Calculated properties

Task: estimate the PBEsol result for AlMo₂Zr₃N₆ (P3m1).
Answer: formation energy -1.08 eV/atom

Task: estimate the PBEsol result for MoW₃O₁₂ (P4/mmm) (uniaxial strain ε = -3% along [001]).
Answer: E_strained − E_unstrained 27.33 meV/atom and uniaxial stress (tension positive) -21.84 GPa

Task: estimate the PBEsol result for MnCoPt6 (P4/mmm) (+4.5% shear strain between [001] and [100]).
Answer: average nearest-neighbor distance 2.658 Å, distance from platinum to the closest atom in its first coordination shell 2.651 Å and maximum distance from Pt to its first-shell neighbors 2.810 Å

Q: What does HSE06@PBE give for HgAgPS₃ (Cc)?
A: The calculated energy band gap is 1.94 eV.